Q: What does r2SCAN+D3(BJ) give for 36H-carborundum (No. 156) (-2.25% biaxial strain in the (0001) plane, other dimensions held)?
A: The ΔE vs. the undeformed cell is 21.95 meV/atom and the ⟨σ_∥⟩ (tension positive) is -16.03 GPa.